Simulation summary

tetragonal CuPd2V (space group P4/mmm) | vdW-DF3-opt1 | bulk modulus K: 196 GPa